DFT results

* (010)-oriented LiCoF$_4$ surface in P2$_1$/c, 4.8 Å thick: PBE+U (remark: not the ground state) CBM depth below vacuum 6.78 eV
* (010)-oriented ZnSnAsP surface in Cc, 4.1 Å thick: HSE06@PBE CBM depth below vacuum 3.99 eV
* HfSSe in P3m1, nanosheet, 2-layer-thick film: DFT (PBE) CBM depth below vacuum 5.05 eV
* Sc$_2$F$_3$Br$_3$ in R3, nanosheet, layer count 1: PBE0+D3(BJ) (remark: doubtful) CBM depth below vacuum 2.04 eV
* KHgSb in P63/mmc, (11-20) surface, 4.8 Å film: revPBE+D3(BJ) CBM depth below vacuum 2.39 eV
* (001)-oriented rutile vanadium dioxide surface, 4.3 Å thick: r2SCAN meta-GGA CBM depth below vacuum 5.10 eV
* W$_2$SSe$_2$Te in Cm, nanosheet, layer count 1: r²SCAN+D3(BJ) (remark: doubtful) CBM depth below vacuum 3.34 eV
* SSb₄SeTe₄ in Pm, nanosheet, 2 ML: HSE06 hybrid DFT (remark: doubtful) CBM depth below vacuum 4.27 eV
* (010)-oriented In$_2$AlPAs$_2$ surface in Cm, 4.2 Å thick: PBEsol+D3(BJ) CBM depth below vacuum 3.51 eV
* NbOBrI in C2, sheet, 2 layers: PBE+D3(BJ) CBM depth below vacuum 4.75 eV
* ZnSe, (110) film, about 8 Å thick, with O for the outermost Se: DFT-LDA CBM depth below vacuum 5.31 eV
* SnHgSeTe in R3m, nanosheet, layer count 1: DFT-LDA (remark: doubtful) CBM depth below vacuum 4.56 eV
* (11$\bar{2}$0)-oriented AlBN$_2$ surface in P3m1, 7.1 Å thick: DFT-LDA CBM depth below vacuum 2.84 eV
* (11$\bar{2}$0)-oriented CuPt-ordered GaAlAs$_2$ surface in R3m, 4.0 Å thick: DFT (PBE) CBM depth below vacuum 3.71 eV
* 3R-tungsten disulfide, nanosheet, 3-layer-thick film: DFT (PBE) (remark: doubtful) CBM depth below vacuum 4.00 eV
* boron arsenide in P3m1, nanosheet, layer count 1: DFT-LDA CBM depth below vacuum 4.27 eV
* (110)-oriented Sr$_2$SeS surface in P4/mmm, 9.3 Å thick: PBE+D3(BJ) CBM depth below vacuum 2.05 eV
* (11$\bar{2}$0)-oriented BeGeAs$_2$ surface in R3m, 3.8 Å thick: RPBE CBM depth below vacuum 4.22 eV
* 2H-PbI2 in P-3m1, sheet, 4 layers: r²SCAN+rVV10 CBM depth below vacuum 3.78 eV
* (11$\bar{2}$0)-oriented YAlN$_2$ surface in R$\bar{3}$m, 9.6 Å thick: BLYP CBM depth below vacuum 1.56 eV
* (10$\bar{1}$0)-oriented In$_6$As$_3$SbP$_2$ surface in P31m, 12.9 Å thick: AM05 CBM depth below vacuum 3.85 eV
* GeSb$_2$Se$_2$Te$_2$ in R3m, nanosheet, 2-layer-thick film: rev-vdW-DF2 (remark: doubtful) CBM depth below vacuum 5.73 eV
* HgCdSe$_2$, slab model of the (11$\bar{2}$0) surface, slab thickness of about 9 Å: r²SCAN+D3(BJ) CBM depth below vacuum 4.58 eV
* SiGe in Pmm2, (010) surface, 13.9 Å film, hydrogen-capped: DFT (PBE) CBM depth below vacuum 3.55 eV
* (11$\bar{2}$0)-oriented Cd$_3$SeTe$_2$ surface in P3m1, 8.9 Å thick: HSE06 hybrid DFT CBM depth below vacuum 3.58 eV
* (11$\bar{2}$0)-oriented Mg$_2$SSe surface in R$\bar{3}$m, 7.5 Å thick: r2SCAN meta-GGA CBM depth below vacuum 3.28 eV
* HfSn$_2$SSe$_5$, nanosheet: DFT (PBEsol) CBM depth below vacuum 5.52 eV
* (010)-oriented In$_2$Al$_2$BAs$_5$ surface in Cm, 4.0 Å thick: HSE06@PBE CBM depth below vacuum 3.58 eV
* (11$\bar{2}$0)-oriented InGaAlAs$_3$ surface in P3m1, 10.3 Å thick: DFT-LDA CBM depth below vacuum 4.48 eV
* TiSnS$_4$, slab model of the (110) surface, ~8 Å thick, indexed on the ordered crystal's axes: r2SCAN meta-GGA CBM depth below vacuum 5.46 eV
* mercury telluride, slab model of the (110) surface, ~14 Å thick, outermost Te replaced by S: DFT (PBE) CBM depth below vacuum 5.20 eV
* tantalum disulfide, $\mathrm{V_{S}}^{0}$ center in a sheet, supercell of 36 atoms at an in-plane biaxial strain of +4%: HSE06 hybrid DFT (remark: doubtful: the k-mesh, or the interpolation on it, may be too coarse) CBM depth below vacuum 5.63 eV